| crystal | case | functional | remark | result |
|---|---|---|---|---|
| W(110)/m-HfO$_{2}$(010)/W(110) MIM structure with 5.6 added oxygen atoms per nm² | O atom (bonded to 3 Hf at 2.02 to 2.12 Å; 2.2 Å from the defect's centre; 3.8 Å into the monoclinic HfO2(010) from the electrode's outer plane) at an O vacancy (1.9 Å into the monoclinic HfO2(010) from the electrode's outer plane) in a stack | r2SCAN ΔSCF | atoms' shifts narrowly missed their lab check; one small model of the interface | E$_{B}$(O 1s, with defect) − E$_{B}$(O 1s, same atom without defect) 0.28 eV |
| amorphous In-Zn-O with In:Zn = 1:3 | O atom (of a hydroxyl; neighbours Zn at 2.06 Å (which has 4 O), In at 2.16 Å (5 O), In at 2.30 Å (6 O); H at 1.019 Å; 1.02 Å from the defect) at interstitial H (charge +1; as a hydroxyl; nearest metals Zn at 2.3 Å, Zn at 2.4 Å, In at 2.6 Å, In at 2.8 Å and In at 2.9 Å) | HSE06 ΔSCF on r2SCAN geometries | a learned potential made the glass; without the cell's charged background, about 0.2 eV higher per unit of positive charge | ΔE$_{B}$(O 1s) with respect to the pristine-film O average 1.60 eV |
| amorphous HfO$_{2}$ film on amorphous InGaZnO$_{4}$ | O atom (bonded to 3 Hf at 2.04 to 2.13 Å; 2.7 Å from the defect's centre; 1.7 Å into the amorphous HfO2 from the interface) at an O vacancy with added H (charge +3; 2.7 Å into the amorphous HfO2 from the interface) in a stack | HSE06 ΔSCF | atoms' shifts narrowly missed their lab check; one small model of the interface; includes a wider rearrangement of the stack; atoms move off their sites; the passivant doesn't stay bonded at the defect | E$_{B}$(O 1s, with defect) − E$_{B}$(O 1s, same atom without defect) 0.65 eV |
| amorphous SiO$_{2}$ on the ($\bar{2}$01) surface of β-Ga$_{2}$O$_{3}$ | O atom (bonded to 3 Ga at 1.89 to 1.93 Å; 3.0 Å from the defect's centre; 1.4 Å into the β-Ga2O3 from the interface) at interstitial H (charge -1; 1.1 Å into the β-Ga2O3 from the interface) in a stack | HSE06 ΔSCF | atoms' shifts narrowly missed their lab check; one small model of the interface; includes a wider rearrangement of the stack; a lower structure may be missing | O 1s core-level shift relative to the mean line in defect-free β-Ga$_{2}$O$_{3}$ -1.24 eV |
| ruthenium (0001) bearing a complete H adlayer in the fcc positions | O atom (in C8H21HfO4; bonded to H, C and Hf) of reacted Hf(OEt)4 (turned into C8H21HfO4 (with H from the slab, on Ru)), coverage 0.63 per nm² | PBEsol ΔSCF on r2SCAN+rVV10 geometries | not checked against measurements; other products may be lower | core-level O 1s binding-energy shift (relative to O bonded to C and Hf in gaseous Hf(OEt)4, a mean over 4 such atoms, after adding the adsorbate-free surface's work function) 1.50 eV |
| ZrO$_{2}$($\bar{1}$11) (monoclinic, hydroxylated, bridging OH at 4.5 nm⁻²) | O atom (bonded to C; accepting an H bond from O) of intact adsorbed RuCpEt(CO)2, coverage 0.75 per nm² | PBEsol ΔSCF on r2SCAN+rVV10 geometries | not checked against measurements | core-level O 1s binding-energy shift (relative to O bonded to C in gaseous RuCpEt(CO)2) -0.32 eV |
| amorphous Hf$_{0.5}$Zr$_{0.5}$O$_{2}$ film on amorphous SiO$_{2}$ | O atom (bonded to 1 H at 0.97 Å and 3 Hf at 2.15 to 2.35 Å; bonded to the added H; 4.4 Å into the amorphous Hf0.5Zr0.5O2 from the interface) at interstitial H (charge +1; 4.6 Å into the amorphous Hf0.5Zr0.5O2 from the interface) in a stack | r2SCAN ΔSCF on HSE06 geometries | atoms' shifts narrowly missed their lab check; one small model of the interface | ΔE$_{B}$(O 1s) referenced to the average line position inside the a-Hf$_{0.5}$Zr$_{0.5}$O$_{2}$ layer without the defect 2.16 eV |
| non-crystalline InGaZnO$_{4}$ | O atom (neighbours Zn at 1.88 Å (which has 4 O), Ga at 1.89 Å (5 O), Ga at 1.96 Å (5 O); 2.8 Å from the defect) at interstitial H (charge -1; as H on metal; nearest metals Zn at 1.6 Å, In at 1.9 Å, Zn at 2.5 Å, Ga at 3.5 Å and Ga at 3.5 Å) | r2SCAN ΔSCF | not checked against measurements; a learned potential made the glass; usually not the lowest form at this charge; without the cell's charged background, about 0.2 eV higher per unit of positive charge | ΔE$_{B}$(O 1s) with respect to the pristine-film O average -0.37 eV |